When a Si vacancy near the SiO2/4H-SiC(1-100) interface (1.1 Å from interface 2 inside the 4H-SiC, coordinated by 3 C and 1 O) is calculated with TASK (remark: one site in one model; the defect moves or rebonds away from this site; the same calculation in HSE06 missed its lab check), the transition level above valence band of 4H-SiC (+2/+1) is 1.10 eV and the transition level above valence band of 4H-SiC (+1/0) is 1.62 eV.